compound; symmetry; case; theory; remark; result
InP; F-43m, No. 216; Sn substituting for P at the (110) antiphase boundary, translated along the interface relative to the ideal geometry, total charge -1; r²SCAN; "not checked against measurements; the reference site may not be converged"; segregation energy (on the site nearest the fault plane, negative if bound) -0.607 eV
one tin atom incorporated on the nickel sublattice of NiSi at 1.7 Å below the Ni/Si-terminated (111) face; -; axis convention b < a < c, Sn relaxes away from the substitutional site; r²SCAN+rVV10 on rescaled rev-vdW-DF2 geometries; "the same calculation in rev-vdW-DF2 missed its lab check on pure metals; metastable, as the impurity lies over 1 eV lower away from the site; reference state: metastable, as a structure with a displaced host atom lies over 1 eV lower"; segregation energy (from the like site 4.0 Å deep, negative if this site is favored) -1.22 eV
one aluminum atom incorporated on the cobalt sublattice of CoSi at 3.0 Å below the Co/Si-terminated (100) face; -; -; BEEF-vdW on rescaled rev-vdW-DF2 geometries; the same calculation in rev-vdW-DF2 missed its lab check on pure metals; segregation energy (from the like site 4.3 Å deep, negative if this site is favored) -0.36 eV
GaSb; F-43m, No. 216; S substituting for Sb at the (111) coherent twin boundary, ortho-twin, in the +1 charge state; HSE06 on r²SCAN geometries; not checked against measurements; segregation energy (on the site nearest the fault plane, negative if bound, from the side of the polar fault on which the guest's energy is lower) -0.010 eV
W; Im-3m, No. 229; W-site Ti at the energy barrier top for 1/2[1-11] shear on (110); r²SCAN; not checked against measurements; "segregation energy (on the site nearest the fault plane, negative if bound) -0.024 eV; change in the fault energy per 1% of sites (estimated for a dilute random solution) 5.8 mJ/m²"
AlIr; Pm-3m, No. 221; Nb substituting for Al at the (110) antiphase boundary, shift vector 1/2[1-11], laterally offset from the ideal fault structure; PBEsol on r²SCAN geometries; "not checked against measurements; the reference site may not be converged"; segregation energy (on the site nearest the fault plane, negative if bound) -1.119 eV
SiC; F-43m, No. 216; antimony at a substitutional silicon site at the extrinsic stacking fault on the (111) plane, charge state +1; r²SCAN; not checked against measurements; "segregation energy (on the site nearest the fault plane, negative if bound, from the side of the polar fault on which the guest's energy is lower) 0.163 eV; segregation energy (on the lowest site near the fault, negative if bound, from the side of the polar fault on which the guest's energy is lower) 0.030 eV"
ZnO; P63mc; Ag on Zn's site at the inversion domain boundary of the type IDB* on (10-10), charge -1; PBEsol on r²SCAN geometries; not checked against measurements; segregation energy (on the site nearest the fault plane, negative if bound) -0.147 eV
WSi2; I4/mmm, No. 139; Se substituting for Si at the (110) stacking fault, rigid-body shift (1/4)[1-11]; PBEsol on r²SCAN geometries; not checked against measurements; "segregation energy (on the site nearest the fault plane, negative if bound) 0.428 eV; segregation energy (on the lowest site near the fault, negative if bound) 0.052 eV"
AlRu; Pm-3m, No. 221; Nb substituting for Al at the (112) antiphase boundary, shift vector 1/2[11-1], laterally offset from the ideal fault structure; RPBE on r²SCAN geometries; "not checked against measurements; may be too low, as whole planes slid"; "segregation energy (on the site nearest the fault plane, negative if bound) 0.286 eV; segregation energy (on the lowest site near the fault, negative if bound) 0.210 eV"
GaN; F-43m, No. 216; interstitial lithium at an intrinsic stacking fault on the (111) plane, charge state +1; PBEsol on r²SCAN geometries; not checked against measurements; "segregation energy (on the lowest site in the fault, negative if bound, from the side of the polar fault on which the guest's energy is lower) 0.315 eV; segregation energy (on the lowest site near the fault, negative if bound, from the side of the polar fault on which the guest's energy is lower) -0.001 eV"
Ta; Im-3m; Mo on Ta's site at the top of the slip by 1/2[1-11] on (110); r²SCAN; not checked against measurements; "segregation energy (on the site nearest the fault plane, negative if bound) 0.221 eV; segregation energy (on the lowest site near the fault, negative if bound) 0.004 eV; change in the fault energy per 1% of sites (estimated for a dilute random solution) 11.4 mJ/m²"
C; Fd-3m, No. 227; Te substituting for C at the (111) coherent twin boundary, charge state 0; r²SCAN; "not checked against measurements; a lower structure may be missing"; "segregation energy (on the site nearest the fault plane, negative if bound) -0.476 eV; segregation energy (on the lowest site near the fault, negative if bound) -0.644 eV; change in the fault energy per 1% of sites (estimated for a dilute random solution) -7.6 mJ/m²"
Ge; Fd-3m, No. 227; phosphorus at a substitutional germanium site at the extrinsic stacking fault on the (111) plane, charge state +1; r²SCAN (VASP); not checked against measurements; "segregation energy (on the site nearest the fault plane, negative if bound) -0.017 eV; segregation energy (on the lowest site near the fault, negative if bound) -0.018 eV"
Mo replacing one Ni atom at a depth of 0.7 Å in Ni-terminated δ-Ni2Si(100); -; lattice parameters b < a < c; r²SCAN+rVV10 on rescaled rev-vdW-DF2 geometries; the same calculation in rev-vdW-DF2 missed its lab check on pure metals; segregation energy (from the like site 3.8 Å deep, negative if this site is favored) 0.44 eV
Ag; Fm-3m; Pt on Ag's site at the top of the slip by 1/6[11-2] on (111); r²SCAN; not checked against measurements; "segregation energy (on the site nearest the fault plane, negative if bound) 0.040 eV; segregation energy (on the lowest site near the fault, negative if bound) -0.001 eV; change in the fault energy per 1% of sites (estimated for a dilute random solution) 1.6 mJ/m²"
ZnTe; F-43m, No. 216; Al substituting for Zn at an intrinsic stacking fault (ISF) on (111), charge state +1; HSE06 on r²SCAN geometries; not checked against measurements; segregation energy (on the site nearest the fault plane, negative if bound, from the side of the polar fault on which the guest's energy is lower) 0.002 eV
Ru; P6_3/mmc, No. 194; As substituting for Ru at the (10-11) coherent twin boundary; r²SCAN; not checked against measurements; segregation energy (on the tighter site in the fault plane, negative if bound) -0.819 eV
TiN; Fm-3m; Nb on Ti's site at the top of the slip by 1/2[1-10] on (110); PBEsol on r²SCAN geometries; not checked against measurements; segregation energy (on the site nearest the fault plane, negative if bound) -0.130 eV
GaAs; F-43m, No. 216; thallium at a substitutional gallium site at the extrinsic stacking fault on the (111) plane, charge state 0; PBEsol on rescaled r²SCAN geometries (VASP); not checked against measurements; "segregation energy (on the site nearest the fault plane, negative if bound) 0.004 eV; segregation energy (on the lowest site near the fault, negative if bound) -0.028 eV"
Mo; Im-3m, No. 229; Mo-site Pb at the energy barrier top for 1/2[11-1] shear on (112); PBEsol on r²SCAN geometries; not checked against measurements; segregation energy (on the site nearest the fault plane, negative if bound) -1.108 eV
GaP; F-43m, No. 216; Si substituting for Ga at the (111) coherent twin boundary, ortho-twin, in the +1 charge state; HSE06 on r²SCAN geometries (VASP); "not checked against measurements; uncertain by about 0.005 eV from the potential step across the fault"; "segregation energy (on the site nearest the fault plane, negative if bound, from the side of the polar fault on which the guest's energy is lower) 0.017 eV; segregation energy (on the lowest site near the fault, negative if bound, from the side of the polar fault on which the guest's energy is lower) -0.012 eV"
BP; F-43m, No. 216; Ge substituting for B at the (111) coherent twin boundary, ortho-twin, in the +1 charge state; PBEsol on rescaled r²SCAN geometries (VASP); "not checked against measurements; uncertain by about 0.005 eV from the potential step across the fault"; segregation energy (on the site nearest the fault plane, negative if bound, from the side of the polar fault on which the guest's energy is lower) -0.083 eV
CdTe; F-43m, No. 216; Br substituting for Te at the (111) coherent twin boundary, ortho-twin, in the +1 charge state; PBEsol on r²SCAN geometries; not checked against measurements; segregation energy (on the site nearest the fault plane, negative if bound, from the side of the polar fault on which the guest's energy is lower) -0.012 eV
Si; Fd-3m, No. 227; gallium at a substitutional silicon site at the extrinsic stacking fault on the (111) plane, q = 0, including its carrier, as in heavily doped material; r²SCAN (VASP); not checked against measurements; "segregation energy (on the site nearest the fault plane, negative if bound) -0.070 eV; segregation energy (on the lowest site near the fault, negative if bound) -0.086 eV"
BN; F-43m; Mn on B's site at the coherent twin boundary on (111), a rotation twin, charge -1; r²SCAN; not checked against measurements; "segregation energy (on the site nearest the fault plane, negative if bound, from the side of the polar fault on which the guest's energy is lower) -0.112 eV; segregation energy (on the lowest site near the fault, negative if bound, from the side of the polar fault on which the guest's energy is lower) -0.169 eV"
ScAl3; Pm-3m, No. 221; Ru substituting for Sc at the (111) antiphase boundary, rigid-body shift (1/2)[1-10]; RPBE on rescaled r²SCAN geometries (VASP); "not checked against measurements; the reference site may not be converged; a lower structure may be missing"; segregation energy (on the site nearest the fault plane, negative if bound) -0.808 eV
W in place of one Si atom 2.1 Å below the Sc-terminated ScSi(010) surface; -; axes c < a < b, W relaxes off the site; r²SCAN+rVV10 on rescaled rev-vdW-DF2 geometries; "the same calculation in rev-vdW-DF2 missed its lab check on pure metals; a host atom moved far off its site; reference state: run without spin, though it may be magnetic"; segregation energy (from the like site 5.4 Å deep, negative if this site is favored) -0.58 eV
Si-terminated PtSi(011) with one Pt atom 1.0 Å below the surface replaced by Sb; -; axis convention b < a < c, Sb relaxes away from the substitutional site; rev-vdW-DF2; "this method missed its lab check on pure metals; reference state: metastable, as a structure with a displaced host atom lies lower"; segregation energy (from the like site 4.0 Å deep, negative if this site is favored) -2.95 eV
Re; P6_3/mmc, No. 194; Mo solute atom at an Re lattice site near the I2 SF on (0001); PBEsol on r²SCAN geometries; not checked against measurements; segregation energy (on the site nearest the fault plane, negative if bound) -0.201 eV
Pt; Fm-3m, No. 225; Os substituting for Pt at an intrinsic stacking fault (ISF) on (111); r²SCAN; not checked against measurements; "segregation energy (on the site nearest the fault plane, negative if bound) 0.009 eV; segregation energy (on the lowest site near the fault, negative if bound) -0.028 eV"
Rh; Fm-3m, No. 225; Rh-site Pb at the energy barrier top for 1/6[11-2] shear on (111); r²SCAN; not checked against measurements; "segregation energy (on the site nearest the fault plane, negative if bound) -0.250 eV; change in the fault energy per 1% of sites (estimated for a dilute random solution) -13.6 mJ/m²"